First-principles data

At the LDA level, TaMoSe4 in P-6m2 (+2.4% biaxial strain in the (0001) plane) shows a DOS near EF (about ±0.2 eV) of 0.454 states/eV per atom, an energy difference ΔE with respect to the unstrained lattice of 16.08 meV atom⁻¹ and a ⟨σ∥⟩ (tension positive) of 5.175 GPa.
At the PW91 level, Si3CGe2 in P3m1 (-1.5% biaxial strain in the (0001) plane) shows a DOS near EF (about ±0.2 eV) of 0.152 states/eV per atom.
At the r2SCAN level, tetragonal TiRu2Al in P4/mmm, tetragonal shows a DOS near EF (about ±0.2 eV) of 0.607 states/eV per atom and a mean carrier speed at the Fermi energy of 3.889 10⁵ m/s.
According to r2SCAN+D3(BJ), tetragonal AgCuIn4 in I422, tetragonal (+1% uniaxial strain along [001]) has a DOS near EF (about ±0.2 eV) of 0.367 states/eV per atom, an energy difference ΔE with respect to the unstrained lattice of 0.387 meV atom⁻¹ and a uniaxial stress (tension positive) of 0.501 GPa.
According to r2SCAN+rVV10, SnMoSe3Te in P3m1 has a DOS near EF (about ±0.2 eV) of 0.280 states/eV per atom.
At the PBEsol level, rhombohedral Cu5S4Se in R3m, rhombohedral shows a DOS near EF (about ±0.2 eV) of 0.774 states/eV per atom.
At the PBE level, orthorhombic Pb2TeS in Imma, orthorhombic (remark: doubtful) shows a DOS near EF (about ±0.2 eV) of 0.137 states/eV per atom.
According to PBE, tetragonal BaSrIrO4 in I4mm, tetragonal (-1.5% uniaxial strain along [100]) has a DOS near EF (about ±0.2 eV) of 0.517 states/eV per atom, an energy difference ΔE with respect to the unstrained lattice of -0.152 meV atom⁻¹ and a uniaxial stress (tension positive) of -0.400 GPa.
At the RPBE level, a freestanding sheet of HfZrBi2Br2 shows a DOS near EF (about ±0.2 eV) of 0.517 states/eV per atom.
According to PBE, orthorhombic PtCu in Cmmm, orthorhombic has a DOS near EF (about ±0.2 eV) of 0.443 states/eV per atom and a mean carrier speed at the Fermi energy of 7.382 10⁵ m/s.
According to SCAN, tetragonal LaCo2Ge2 in I4/mmm, tetragonal has a DOS near EF (about ±0.2 eV) of 0.610 states/eV per atom.
At the PBEsol level, Lu6ZnInC2 in P4/mmm (+2.25% shear strain between [001] and [110]) shows a DOS near EF (about ±0.2 eV) of 0.692 states/eV per atom, an energy difference ΔE with respect to the unstrained lattice of 2.044 meV atom⁻¹ and a τ of 1.403 GPa.